With LAK on r²SCAN geometries, we obtain for an O atom (bonded to 2 In and 1 Zn; 3.39 Å from the defect) at an O vacancy (charge 0; the missing O was bonded to 4 In; nearest metals In at 1.7 Å, In at 1.9 Å, In at 2.4 Å, In at 2.7 Å and In at 3.6 Å) in amorphous In-Ga-Zn oxide (In:Ga:Zn = 2:1:1) (remark: such values missed their lab check; a learned potential made the glass) a quadrupole coupling C_Q of ¹⁷O of -3.18 MHz.
With DFT-r2SCAN, we obtain for a Zn atom (neighbours O at 1.88, 1.98, 1.99 and 2.05 Å; nearest metal Zn at 2.83 Å; 4.65 Å from the defect) at an O vacancy (charge +1; the missing O was bonded to 1 Ga and 3 Zn; nearest metals Zn at 1.6 Å, Zn at 1.7 Å, Zn at 2.4 Å, Ga at 3.1 Å and Ga at 3.3 Å) in amorphous Ga-Zn-O with Ga:Zn = 1:1 (remark: a learned potential made the glass; this form is never the stable one in HSE06) a net s spin on the atom (in its PAW sphere) of 0.002 electrons, a net p spin on the atom (in its PAW sphere) of 0.002 electrons and a net d spin on the atom (in its PAW sphere) of 0.001 electrons.
Calculations on the Ru interstitial (Ru_i) in monoclinic gallium aluminum nitride GaAl7N8 (space group No. 8) (an ordered alloy) with DFT-HSE06 (remark: a lower state may be missing; this method missed its lab check) yield a highest stable charge of 3 e and a lowest stable charge of -2 e.
Calculations on Ti replacing Ga (Ti_Ga) in rhombohedral indium gallium zinc oxide (space group No. 160) (ordered model, charge +1, no free-carrier scattering, 1e20 defects/cm³, averaged over directions) with r²SCAN + T-matrix and Boltzmann transport (remark: this method missed its lab check on dopants that give free carriers; the defect's scattering is probably a little low; the real, disordered material conducts heat much less well) yield a lattice thermal conductivity at 300 K (with only the defect's force-constant change) of 24.1 W/(m K).
Calculations on substitutional N on the O site in amorphous In-Zn-O (In:Zn = 2:1) (at an O site originally bonded to In at 2.04 Å, In at 2.05 Å, In at 2.11 Å, Fermi level at the conduction band minimum, against ½N2 and ½O2) with DFT-HSE06 (remark: a learned potential made the glass; not checked against measurements, and a related check on crystals missed; a single hole may be bound too weakly; one site in one model) yield a formation energy (charge 0) of 4.76 eV.
With r²SCAN+rVV10, we obtain for the short-circuited TiN(111)/wz-AlN(0001)/TiN(111) heterostructure with each electrode terminated by its Ti plane (10 cation planes thick, rock-salt TiN strained to fit the film, abrupt single-domain model) (remark: not checked against measurements) an out-of-plane zero-field polarization of the structure in the film's middle (counted from the layered hexagonal structure) of 135.9 μC/cm², an out-of-plane strain in the film's middle (relative to the bulk at the same in-plane lattice) of 0.0 % and a mean out-of-plane polar cation-anion offset in the bulk of 0.59 Å.
With a mean-field microkinetic model on RPBE//rev-vdW-DF2 (worse than guessing on published processes), we obtain for Mo growth on Mo(110) by thermal ALD, half-cycle A: Mo(C6H6)(CO)3, half-cycle B: O3 (doses: 10 Pa for 2 s then 100 Pa for 10 s, with 5 s purges) (remark: this model missed its lab check; the model has no sink for the precursor's carbon, so any that stays limits growth; saturation is unsure, as dense layers rebuild the surface; unlimited, CVD-like growth from an endless supply of gas, with solid Mo2C favoured) a net Mo growth per cycle (200 °C) of 100 atoms/nm².
With DFT-PBEsol, we obtain for Ti substituting for Al at the Σ3 (111)[1-10] symmetric tilt grain boundary in CsCl-type NiAl (one solute atom per 0.57 nm²) (remark: not checked against measurements) a segregation energy from a substitutional site in bulk NiAl (negative if bound) (most stable site) of -0.30 eV.
Calculations on the dissociative (e,2e) reaction of gas-phase FeCl3 leading to neutral FeCl2 and the Cl⁺ ion with ωB97M-V//ωB97X-D3(BJ) (remark: not checked against measurements) yield a thermochemical threshold energy at 0 K of 15.13 eV.
Calculations on the reaction Ti(CH3)2Cp2* → Ti(CH2)(CH3)Cp2* + H* on Al-terminated Al3Ti(110) with harmonic transition-state theory on RPBE//rev-vdW-DF2 (remark: it probably has a faster way to split; the reactant is unbound in this method, so this means little) yield a log10 of the forward rate constant in s⁻¹ (200 °C) of -1.8, a log10 of the forward rate constant in s⁻¹ (300 °C) of 0.7 and a log10 of the forward rate constant in s⁻¹ (400 °C) of 2.4.
Calculations on N on O's site with added H near the interface of amorphous Al2O3 on bixbyite In2O3(001) (7.2 Å into the bixbyite In2O3 from interface 1) with DFT-HSE06 (remark: one site in one model; the passivant doesn't stay bonded at the defect; an unsure charge correction; this method missed its lab check) yield a transition level above valence band of bixbyite In2O3 (+4/0) of 1.25 eV.
Calculations on the gas-phase dissociative ionization e⁻ + InCl2(OEt) → InCl2⁺ + OEt + 2 e⁻ with CCSD(T)//ωB97X-D3(BJ) (remark: not checked against measurements; a structure keeps a stray imaginary mode) yield a thermochemical threshold energy at 0 K of 11.15 eV.